First-principles data

When Al6P5As (space group P-4m2) (+1.6% uniaxial strain along [001]) is calculated with r2SCAN meta-GGA, the strain energy E_s is 1.548 meV per atom and the uniaxial stress (tension positive) is 1.517 GPa.